Simulation summary

crystal; symmetry; method; calculated Eg [eV]; observed
ZnAl3GeN5; P21; HSE; 4.53; -
Rh2SnTe; P21/c; r2SCAN+rVV10; 0.00; -
X2-scandium oxyorthosilicate; -; HSE; 6.45; -
Bi25BO40; P23; HSE; 1.87; -
NaSrLaWReO12As; I-4; HSE; 4.26; -
ordered Sr0.5Ca0.5O2; P2_1/c; HSEsol; 5.39; -
BaTeO2F4; P1; HSE; 4.56; -
CdCa3Sr2O6; Fddd; HSE; 4.37; -
delafossite CuFeO2; R-3m; HSE; 1.93; band gap 1.5 eV (p-type)
low-temperature GaLiSi2O6 clinopyroxene; -; HSE; 6.57; -
metaarsenic acid (HAsO3); P1; HSE; 4.79; -
Heusler PbMnRh2; -; r²SCAN; 0.00; -
GaSi3Se; R3m; HSE06+D3; 0.00; -
tribarium tungstate (Ba3WO6); Fm-3m; r2SCANh; 3.95; -
MoHfO5; Pnma; HSE; 3.81; -
GaSb5; P3m1; HSE; 0.00; -
CsLiI2; Cmc21; HSE; 4.78; -
In16PdGe7S32; C2/m; r2SCANh; 1.13; -
W4N71H; P1; HSE06+D3; 0.88; -
Th3Ca3F16; P321; DD-r2SCANH with spin-orbit coupling; 3.77; -
BeCaSi2S6; P1; HSE; 3.77; -
AgBa10Na9Te10F10; P-4; HSE; 3.36; -
Ba(PF6)2; P-4m2; HSE06+D3; 10.09; -
Mo4Na2O13; P-1; HSE; 3.36; -